{"compound": "GeSi3O8", "space_group": "#10", "system": "neutral O vacancy (V_O) (site 2 of 4), supercell of 48 atoms", "method": "r²SCAN", "mean radial shift ⟨Δr⟩ of the defect's first neighbours (negative if inward) [angstrom]": -0.029, "displacement d_max of the most displaced host atom [angstrom]": 0.193}
{"compound": "ZrTiO4", "space_group": "I-4m2", "system": "Bi substituting for Ti, under -1% of biaxial strain in the (001) plane, 1 in 5", "method": "GGA-PBEsol", "M_tot per cell [Bohr magnetons]": 1, "largest local magnetic moment (spin contribution) [Bohr magnetons]": 0.110}
{"compound": "β-RuP4 (001) surface", "system": "11.7 Å thin film", "method": "DFT-LDA", "electron affinity [eV]": 4.98}
{"compound": "ScInN2", "space_group": "#123", "method": "PET-MAD-S 1.6 (machine-learned potential)", "B_0 [GPa]": 195}
{"compound": "Zr3CN2", "space_group": "I4/mmm", "system": "B substituting for N, 1 in 10", "method": "SevenNet-l3i5 (machine-learned potential)", "substitutional energy [eV]": 2.03}
{"compound": "HfZrN2", "space_group": "#156", "system": "Ti-for-Zr substitution (Ti_Zr) (site 3 of 3), with 16.7% titanium", "method": "WC", "density of states within about 0.4 eV of the Fermi energy [states/eV per atom]": 0.339}
{"compound": "HfPbSi4N8", "space_group": "P1", "method": "GGA-PBEsol", "remark": "doubtful: it includes the strain energy of another functional's geometry", "formation energy from the elements [eV per atom]": -0.74}
{"compound": "t-HfO2 (100) surface", "system": "3.6 Å thin film", "method": "GGA-PBE", "E_vac − E_VBM [eV]": 6.14}